DFT results

IrCoMnZr [F-43m]
functional: r²SCAN
E_form: -0.5 eV/atom